First-principles data

We ran r2SCAN meta-GGA on the (100) facet of Y3BiO3 in #12 (top layer O, then YBi, from the bulk band edges) and found that its ionization potential is 2.6 eV. When the (011) facet of lithium sodium carbonate in #1 (top layer Na, then O, from the bulk band edges) is calculated with HSE06 hybrid DFT, the ionization potential is 6.0 eV.